First-principles data

crystal & symmetry & system & method & result & experimental value \\
\hline
Sb2S3 & P21/m & - & r²SCAN+rVV10 & calculated density 4.10 g/cm3; energy above the convex hull of competing phases 48 meV atom⁻¹; energy of cohesion 3.24 eV atom⁻¹ & Sb2S3 (Pnma): cohesive energy 3.12 eV per atom (heats of formation); Sb2S3 (stibnite, Pnma): density 4.6276 g/cm³ (298 K, X-ray diffraction) \\
Cs3SnCl & P63/mmc & - & PBE & calculated density 3.37 g/cm3; energy above the convex hull of competing phases 216 meV atom⁻¹; energy of cohesion 2.07 eV atom⁻¹; N(E_F) 0.51 per eV per atom & - \\
KNiCl3 & I4/mcm & - & r²SCAN+U+rVV10 & calculated density 3.10 g/cm3; energy above the convex hull of competing phases 33 meV atom⁻¹ & - \\
W2HBr5 & Ama2 & - & r²SCAN+U+rVV10 & calculated density 5.65 g/cm3 & - \\
KMo2Br7 & Cmcm & - & r²SCAN+rVV10 & calculated density 4.53 g/cm3; energy above the convex hull of competing phases 25 meV atom⁻¹; energy of cohesion 3.33 eV atom⁻¹ & - \\
NaCl-type SnTe & - & - & r²SCAN+rVV10 & calculated density 6.45 g/cm3; energy above the convex hull of competing phases -123 meV atom⁻¹; energy of cohesion 3.27 eV atom⁻¹; N(E_F) 0.00 per eV per atom & density 6.45 g/cm³ (298 K), cohesive energy 568 kJ/mol (heats of formation) \\
ThAl3 & Pm-3m & - & r2SCAN & calculated density 6.02 g/cm3; energy of cohesion 4.48 eV atom⁻¹; N(E_F) 0.482 per eV per atom & ThAl3 (P63/mmc): density 6.141 g/cm³ (X-ray density) \\
Na5Te3 & I4/m & - & r2SCAN & calculated density 3.65 g/cm3; energy above the convex hull of competing phases 37 meV atom⁻¹; energy of cohesion 2.55 eV atom⁻¹; N(E_F) 0.17 per eV per atom & - \\
LaPdAu & Pnma & - & r2SCAN & calculated density 10.88 g/cm3; energy above the convex hull of competing phases 11 meV atom⁻¹; energy of cohesion 4.70 eV atom⁻¹; N(E_F) 0.46 per eV per atom & - \\
LiBaN & Pnma & - & r2SCAN & calculated density 4.72 g/cm3; energy of cohesion 3.32 eV atom⁻¹ & - \\
RbLiMnO2 & C2/m & - & r2SCAN & calculated density 4.25 g/cm3; energy above the convex hull of competing phases 59 meV atom⁻¹; energy of cohesion 3.98 eV atom⁻¹ & - \\
YCo5 & P-3m1 & - & r2SCAN & calculated density 7.32 g/cm3; energy of cohesion 4.59 eV atom⁻¹; N(E_F) 0.661 per eV per atom & YCo5 (P6/mmm): density 7.69 g/cm³ (approximate) \\
Sc2MgCo2 & P4/mbm & - & PBE & calculated density 4.60 g/cm3; energy above the convex hull of competing phases 90 meV atom⁻¹; energy of cohesion 4.15 eV atom⁻¹; N(E_F) 0.51 per eV per atom & - \\
Hf5C4 & P-3m1 & spin polarization neglected & r2SCAN & calculated density 12.54 g/cm3; energy of cohesion 7.90 eV atom⁻¹; N(E_F) 0.30 per eV per atom & - \\
ScCo2As & Fm-3m & - & r2SCAN & calculated density 7.54 g/cm3; energy above the convex hull of competing phases 397 meV atom⁻¹; energy of cohesion 4.49 eV atom⁻¹; N(E_F) 0.13 per eV per atom & - \\
Ta4Ni3P & I4/mcm & - & PBE & calculated density 13.27 g/cm3; energy above the convex hull of competing phases 217 meV atom⁻¹; energy of cohesion 6.56 eV atom⁻¹; N(E_F) 0.76 per eV per atom & - \\